DFT results

Calculations on the gas-phase dissociative ionization e⁻ + Hf(NMe2)2(OH)2 → Hf(NMe2)(OH)2⁺ + NMe2 + 2 e⁻ with ωB97M-V//ωB97X-D3(BJ) (remark: not checked against measurements) yield a thermochemical threshold at 0 K of 9.92 eV.